Simulation summary

According to LDA, TiNiCoAl (space group F-43m) has a density of states within about 0.2 eV of the Fermi energy of 0.890 states/eV per atom and an average electron speed at the Fermi level of 2.687 10⁵ m/s. According to LDA, ordered Mg0.5Zn0.5Lu (space group P4/mmm) has a density of states within about 0.2 eV of the Fermi energy of 0.967 states/eV per atom and an average electron speed at the Fermi level of 2.549 10⁵ m/s.